DFT results

With r2SCAN, we obtain for the H-C pair (H_{i}–C_{Si}) in 4H-silicon carbide (4H polytype, charge 0, Cs symmetry, local vibrational mode: the highest of 5, mainly a stretch of C-H) a fractional contribution of the defect's hydrogen atom to the kinetic energy of the mode of 0.93, a mode KE fraction on one C (1.10 Å from defect H) of 0.07 and an inclination to the c axis of the motion of the hydrogen atom in the defect of 71 °.

Calculations on a N vacancy in β-silicon nitride (charge +3, on the N site with 3 Si at 1.73 Å) with r2SCAN (remark: such values missed their lab check) yield an initial-state ΔEB(N 1s) w.r.t. perfect crystal (avg. of 2 atoms at r = 2.8 Å from defect center, lower-valued of 2 site types at this r) of 1.66 eV, an initial-state N 1s core-level binding energy shift relative to the pristine crystal, averaged over 3 atoms at 2.8 Å from the defect center (higher value of 2 inequivalent site types at that distance) of 2.26 eV and a N 1s ΔBE (initial state, defective minus perfect crystal, 6-atom average at 2.9 Å from the defect center) of 2.00 eV.

Calculations on adsorbed atomic Cl on the (100) surface of Cu (Fm-3m) (unreconstructed, with the step along [011], on the vicinal (9 -1 1) surface with terraces 11.4 Å wide, one Cl per 7.6 Å of step, with Cl at the step, bonded to 2 Cu of the step's edge and 2 Cu of the terrace) with r²SCAN+rVV10 on rescaled PBEsol geometries (remark: not checked against measurements) yield a relative energy ΔE with respect to the most favorable terrace site of -0.04 eV.

With ωB97X-D3(BJ), we obtain for gaseous TaCl4(SMe)⁻ (doublet, anion of: tetrachloro(methanethiolato)tantalum) a min. Ta-Cl distance (centre to ligand) of 2.342 Å, a largest Ta–Cl separation between centre and ligand of 2.420 Å, a Ta–S distance of 2.328 Å, a minimum bond angle θ(Cl–Ta–Cl) of 89 °, a largest angle subtended at Ta by two Cl atoms of 179 ° and a minimum bond angle θ(Cl–Ta–S) of 87 °.